Simulation summary

When GeSiTe3 [P-31m, No. 162] is calculated with DFT-r2SCAN, the magnetic moment is 0.00 μB per atom.